Computed values

orthorhombic Ge3C2 (Imm2, No. 44) | SevenNet-l3i5 (machine-learned potential) | formation enthalpy 0.46 eV/atom
orthorhombic Al3MoNb12 (Pmmm, No. 47), mercury on the aluminum site (site 1 of 2), 1 out of 6 | OFR2 (remark: doubtful: it includes the strain energy of another functional's geometry) | substitution energy E_sub 0.99 eV
rhombohedral Zn3Sr(11-20) surface (R-3m, No. 166), 6.5 Å thick | GGA-PBEsol | work function 3.60 eV
GdH2O2Cl (P21/m), neutral Gd vacancy, 24-atom cell | PBEsol+SOC | calculated largest energy gap near the Fermi level 1.640 eV | calculated energy of the lowest unoccupied state relative to the highest occupied state 0.779 eV
rhombohedral ordered Mg0.4Zn0.6S0.4Te0.6 (R3m, No. 160) | r²SCAN | electron effective mass m* 0.23 m_0
orthorhombic Mo3TiSe8 (Pmm2, No. 25), neutral titanium-on-molybdenum antisite (site 3 of 3), 48-atom host supercell, chemical potentials taken from the elemental phases | r²SCAN (remark: doubtful: it includes the strain energy of another functional's geometry) | ΔE_f -0.59 eV
tetragonal CuO (I4/m, No. 87) | WC | DOS near E_F (about ±0.2 eV) 0.551 states/eV per atom
zincblende ZnS (F-43m, No. 216), silicon on the sulfur site, 1 out of 16 | r²SCAN | substitution energy E_sub 5.11 eV
monoclinic ordered Al0.625Ga0.375P0.25Sb0.75 (Pm, No. 6) | HSE (remark: doubtful: it includes the strain energy of another functional's geometry) | formation enthalpy -0.29 eV/atom
monoclinic Rh7Cr3(100) surface (C2/m, No. 12), 13.2 Å thick | GGA-PBEsol (remark: not the ground state) | mean nearest-neighbour (NN) spacing 2.556 Å | film thickness (nucleus to nucleus) 11.72 Å | separation of the closest pair of atoms 2.507 Å
ilmenite-type MgGeO3 (R-3, No. 148) | GGA-PBEsol | electron effective mass m* 0.33 m_0
Li4Ba3Bi4 (C2/m), neutral Bi vacancy (6-fold site), 33-atom cell | r2SCAN+SOC | DOS near E_F (about ±0.4 eV) 0.164 states/eV per atom
Hf3ZrBi2As2 (P3m1) | WC (remark: doubtful: it includes the strain energy of another functional's geometry) | formation enthalpy -0.72 eV/atom
trigonal In3Pd4Mg2 (P-3m1, No. 164) | SCAN+rVV10 | DOS near E_F (about ±0.4 eV) 0.361 states/eV per atom
monoclinic Al2GaAsSb2(010) surface (Cm, No. 8), 4.2 Å thick | HSEsol | electron affinity 3.56 eV
tetragonal RuCs4O4(001) surface (I4/m, No. 87), 8.8 Å thick | HSE (remark: not the ground state) | electron affinity 1.09 eV